Calculated properties

Q: What does transition-state theory on r2SCAN+rVV10 give for the reaction MoOCl4 → MoOCl4* (with its Mo=O added across a bond of the surface's Si, which opens) on Si-CH$_{3}$-terminated amorphous SiO$_{2}$ (4.1 groups per nm²) (A = 1.45 nm², P = 10 Pa) (remark: this method missed its lab check on sticking probabilities; an unconfirmed saddle; may include the release of crowding strain; one patch of a glass that a learned potential made; the product can fall back, so it assumes a further step that takes 1 s; the slab may have a lower form; with estimated vibrations)?
A: The log₁₀ of the net reaction rate per surface site (s⁻¹) at 150 °C, side reactions ignored is -16.4, the log₁₀ of the net reaction rate per surface site (s⁻¹) at 250 °C, side reactions ignored is -15.8, the log₁₀ of the net reaction rate per surface site (s⁻¹) at 350 °C, side reactions ignored is -15.4 and the log₁₀ of the net reaction rate per surface site (s⁻¹) at 450 °C, side reactions ignored is -15.1.